First-principles data

1. TaNb2SnC2 (P63/mmc): r2SCAN mean atomic volume 14.1 Å³/atom
2. Tb4As2Se3 (Cm): HSE06 (remark: 4f levels left out) calculated bandgap 0.61 eV
3. Zr12Hf8O37S (P1): r2SCANh enthalpy of formation -3.62 eV atom⁻¹
4. TiCuLaBaO6 (P4/mmm), species: O2, start: crystal: r2SCANh weight fraction released as O2 in the first step 1.7 %
5. GdLiGe30Te24Se8 (Cm): r2SCAN+rVV10 enthalpy of formation -0.15 eV atom⁻¹
6. Rb5Mn2O12 (P21/m): r2SCAN calculated bandgap 0.34 eV
7. In5O5(OH)Cl4 (Cmc21): optB86b-vdW enthalpy of formation -1.52 eV atom⁻¹
8. GaNiPr (Pnma), (101) facet, no spin: r2SCAN workfunction 2.57 eV
9. antiperovskite GaNi3N: r2SCAN mean atomic volume 10.5 Å³/atom
10. CaGaN (P4/nmm): r2SCAN B0 84 GPa
11. NaZrTi4NbSi10As2 (Pmm2): r2SCAN mean atomic volume 16.2 Å³/atom
12. ScCuS2 (P3m1), (11-20) facet: r2SCAN+rVV10 surface energy σ 0.90 J m-2
13. In2SiSe4 (I222), (130) facet: r2SCAN+rVV10 surface energy σ 0.25 J m-2
14. CuMg3AlTe5 (C222), (510) surface: r2SCAN+rVV10 (remark: may be polar) surface energy σ 0.53 J m-2
15. Bi6Sr4O13 (Amm2): HSE06 calculated bandgap 3.17 eV
16. Cr3B2 (Cmmm), no spin: r2SCAN enthalpy of formation -0.24 eV atom⁻¹
17. Mg4BiLiTe3 (R3m): r2SCAN+rVV10 enthalpy of formation -0.81 eV atom⁻¹
18. CsSc3Te5 (C2/m): r2SCAN theoretical density 4.96 g/cm^3, energy relative to the most stable decomposition products 9 meV atom⁻¹, cohesive energy of the solid 4.16 eV atom⁻¹
19. CdZnO2 (Pmc21), (100) surface: r2SCAN surface energy σ 0.97 J m-2
20. 3R-AlCuO2: r2SCAN+U enthalpy of formation -2.38 eV atom⁻¹
21. ZnSr2O3 (Immm): PBEsol shear modulus 51 GPa, Young's modulus E 130 GPa
22. Sn3Cu8Pd (Cmcm): r2SCAN net magnetic moment μ 0.00 μB/atom
23. 1T-NiTe2 (P-3m1), face: (0 0 1): r2SCAN+rVV10, with faces that a learned potential relaxed and DFT didn't 5 nm particle formation energy from slabs optimized with a machine learning potential rather than DFT -0.143 eV atom⁻¹
24. Sn2Rh3Sc (P6mm): r2SCAN net magnetic moment μ 0.00 μB/atom